{"formula": "C₁₀H₁₄MgN₄O₈", "sg": "P1̄", "xc": "r2SCAN+rVV10 shifted to the HSE06 gap", "zero-frequency electronic refractive index": 1.68, "optical permittivity ε_opt": 2.82, "real part of the complex refractive index at 589 nm": 1.71, "birefringence in the long-wavelength limit": 0.335, "birefringence (λ = 589 nm)": 0.362, "Abbe number": 32}
{"formula": "F₆MnRb₂Sr", "sg": "Fm3̄m", "xc": "r2SCAN+U shifted to the HSE06 gap", "zero-frequency electronic refractive index": 1.46, "optical permittivity ε_opt": 2.12, "real part of the complex refractive index at 589 nm": 1.46, "Abbe number": 87, "direct optical absorption onset E_onset at 1 μm⁻¹ [eV]": 7.32, "calculated E_onset − Eg [eV]": 2.67}
{"formula": "MnO₆RhSn", "sg": "P4₂nm", "xc": "r2SCAN+U shifted to the HSE06 gap", "zero-frequency electronic refractive index": 2.81, "optical permittivity ε_opt": 7.89, "real part of the complex refractive index at 589 nm": 2.38, "birefringence in the long-wavelength limit": 0.196, "birefringence (λ = 589 nm)": 0.724, "direct optical absorption onset E_onset at 1 μm⁻¹ [eV]": 1.62}
{"formula": "AgTe₂Tm", "sg": "P3̄m1", "xc": "r2SCAN+rVV10 shifted to the HSE06 gap", "zero-frequency electronic refractive index": 3.23, "optical permittivity ε_opt": 10.4, "real part of the complex refractive index at 589 nm": 4.31, "birefringence in the long-wavelength limit": 0.038, "birefringence (λ = 589 nm)": 0.498, "direct optical absorption onset E_onset at 1 μm⁻¹ [eV]": 1.89}
{"formula": "BaC₂K₂O₆", "sg": "R3̄m", "xc": "r2SCAN shifted to the HSE06 gap", "zero-frequency electronic refractive index": 1.56, "optical permittivity ε_opt": 2.45, "real part of the complex refractive index at 589 nm": 1.58, "birefringence in the long-wavelength limit": 0.112, "birefringence (λ = 589 nm)": 0.118, "Abbe number": 62}
{"formula": "C₁₀H₁₀CrO₅S", "sg": "P1̄", "xc": "r2SCAN+rVV10 shifted to the HSE06 gap", "zero-frequency electronic refractive index": 1.88, "optical permittivity ε_opt": 3.55, "real part of the complex refractive index at 589 nm": 1.98, "birefringence in the long-wavelength limit": 0.142, "birefringence (λ = 589 nm)": 0.209, "Abbe number": 11}
{"formula": "Br₄Rb₂Sn", "sg": "Cmmm", "xc": "r2SCAN+rVV10 shifted to the HSE06 gap", "zero-frequency electronic refractive index": 1.79, "optical permittivity ε_opt": 3.22, "real part of the complex refractive index at 589 nm": 1.86, "birefringence in the long-wavelength limit": 0.050, "birefringence (λ = 589 nm)": 0.058, "Abbe number": 16}
{"formula": "BiO₂Rb", "sg": "C2/c", "xc": "r2SCAN shifted to the HSE06 gap", "zero-frequency electronic refractive index": 1.97, "optical permittivity ε_opt": 3.89, "real part of the complex refractive index at 589 nm": 2.04, "birefringence in the long-wavelength limit": 0.168, "birefringence (λ = 589 nm)": 0.197, "Abbe number": 18}
{"formula": "Cl₆RaRu", "sg": "C2/c", "xc": "r2SCAN+rVV10 shifted to the HSE06 gap", "zero-frequency electronic refractive index": 2.01, "optical permittivity ε_opt": 4.04, "real part of the complex refractive index at 589 nm": 2.15, "birefringence in the long-wavelength limit": 0.139, "birefringence (λ = 589 nm)": 0.199, "direct optical absorption onset E_onset at 1 μm⁻¹ [eV]": 2.01}
{"formula": "BiCl₆CsGe", "sg": "P312", "xc": "r2SCAN+rVV10 shifted to the HSE06 gap", "zero-frequency electronic refractive index": 1.88, "optical permittivity ε_opt": 3.52, "real part of the complex refractive index at 589 nm": 1.94, "birefringence in the long-wavelength limit": 0.014, "birefringence (λ = 589 nm)": 0.019, "Abbe number": 19}
{"formula": "CoCsMo₂O₈", "sg": "C2/m", "xc": "r2SCAN+U shifted to the HSE06 gap", "zero-frequency electronic refractive index": 1.94, "optical permittivity ε_opt": 3.75, "real part of the complex refractive index at 589 nm": 1.99, "birefringence in the long-wavelength limit": 0.016, "birefringence (λ = 589 nm)": 0.027, "Abbe number": 23}
{"formula": "SrCa2MgF8", "sg": "P2/m", "xc": "r2SCAN shifted to the HSE06 gap", "zero-frequency electronic refractive index": 1.46, "optical permittivity ε_opt": 2.12, "real part of the complex refractive index at 589 nm": 1.46, "birefringence in the long-wavelength limit": 0.007, "birefringence (λ = 589 nm)": 0.007, "Abbe number": 110}
{"formula": "Ca₂Se₄Sn", "sg": "Pnma", "xc": "r2SCAN+rVV10 shifted to the HSE06 gap", "zero-frequency electronic refractive index": 2.30, "optical permittivity ε_opt": 5.29, "real part of the complex refractive index at 589 nm": 2.46, "birefringence in the long-wavelength limit": 0.123, "birefringence (λ = 589 nm)": 0.164, "direct optical absorption onset E_onset at 1 μm⁻¹ [eV]": 2.71}
{"formula": "Na2PdCl6", "sg": "R-3", "xc": "r2SCAN+rVV10 shifted to the HSE06 gap", "zero-frequency electronic refractive index": 2.13, "optical permittivity ε_opt": 4.53, "real part of the complex refractive index at 589 nm": 2.35, "birefringence in the long-wavelength limit": 0.015, "birefringence (λ = 589 nm)": 0.029, "direct optical absorption onset E_onset at 1 μm⁻¹ [eV]": 2.92}
{"formula": "DyLi₂O₂PrSe₂", "sg": "P4mm", "xc": "r2SCAN shifted to the HSE06 gap", "zero-frequency electronic refractive index": 2.25, "optical permittivity ε_opt": 5.06, "real part of the complex refractive index at 589 nm": 2.34, "birefringence in the long-wavelength limit": 0.090, "birefringence (λ = 589 nm)": 0.104, "Abbe number": 19}
{"formula": "K₄O₂₁Te₂U₅", "sg": "P1̄", "xc": "r2SCAN shifted to the HSE06 gap + SOC", "zero-frequency electronic refractive index": 1.88, "optical permittivity ε_opt": 3.55, "real part of the complex refractive index at 589 nm": 1.93, "birefringence in the long-wavelength limit": 0.077, "birefringence (λ = 589 nm)": 0.071, "Abbe number": 24}
{"formula": "CrLi₄O₆Os", "sg": "C2", "xc": "r2SCAN+U shifted to the HSE06 gap", "zero-frequency electronic refractive index": 2.15, "optical permittivity ε_opt": 4.61, "real part of the complex refractive index at 589 nm": 2.24, "birefringence in the long-wavelength limit": 0.146, "birefringence (λ = 589 nm)": 0.175, "Abbe number": 12}
{"formula": "K3Mn2F7", "sg": "I4/mmm", "xc": "r2SCAN+U shifted to the HSE06 gap", "zero-frequency electronic refractive index": 1.45, "optical permittivity ε_opt": 2.10, "real part of the complex refractive index at 589 nm": 1.46, "birefringence in the long-wavelength limit": 0.002, "birefringence (λ = 589 nm)": 0.002, "Abbe number": 77}
{"formula": "K2SrNpSe4", "sg": "P2/m", "xc": "r2SCAN+rVV10 shifted to the HSE06 gap", "zero-frequency electronic refractive index": 2.24, "optical permittivity ε_opt": 5.01, "real part of the complex refractive index at 589 nm": 2.45, "birefringence in the long-wavelength limit": 0.181, "birefringence (λ = 589 nm)": 0.304, "direct optical absorption onset E_onset at 1 μm⁻¹ [eV]": 2.27}
{"formula": "FeRbS₂", "sg": "C2/c", "xc": "r2SCAN+rVV10 shifted to the HSE06 gap", "zero-frequency electronic refractive index": 2.22, "optical permittivity ε_opt": 4.94, "real part of the complex refractive index at 589 nm": 2.43, "birefringence in the long-wavelength limit": 0.295, "birefringence (λ = 589 nm)": 0.401, "direct optical absorption onset E_onset at 1 μm⁻¹ [eV]": 2.68}
{"formula": "α-magnesium hydride", "experiment": "refractive index = 1.96 (at 589 nm, greatest principal value)", "xc": "r2SCAN shifted to the HSE06 gap", "zero-frequency electronic refractive index": 1.85, "optical permittivity ε_opt": 3.41, "real part of the complex refractive index at 589 nm": 1.89, "birefringence in the long-wavelength limit": 0.010, "birefringence (λ = 589 nm)": 0.010, "Abbe number": 25}
{"formula": "Tl2CaNiF6", "sg": "Fm-3m", "xc": "r2SCAN+U shifted to the HSE06 gap", "zero-frequency electronic refractive index": 1.77, "optical permittivity ε_opt": 3.12, "real part of the complex refractive index at 589 nm": 1.80, "Abbe number": 36, "direct optical absorption onset E_onset at 1 μm⁻¹ [eV]": 5.46, "calculated E_onset − Eg [eV]": 0.23}
{"formula": "MnPa2MoO8", "sg": "I-4m2", "xc": "r2SCAN+U shifted to the HSE06 gap", "zero-frequency electronic refractive index": 2.32, "optical permittivity ε_opt": 5.40, "real part of the complex refractive index at 589 nm": 2.40, "birefringence in the long-wavelength limit": 0.013, "birefringence (λ = 589 nm)": 0.014, "Abbe number": 22}
{"formula": "Ca₃Ce₂N₆Zr", "sg": "C2/m", "xc": "r2SCAN shifted to the HSE06 gap", "zero-frequency electronic refractive index": 2.78, "optical permittivity ε_opt": 7.71, "real part of the complex refractive index at 589 nm": 3.29, "birefringence in the long-wavelength limit": 0.264, "birefringence (λ = 589 nm)": 0.517, "direct optical absorption onset E_onset at 1 μm⁻¹ [eV]": 2.21}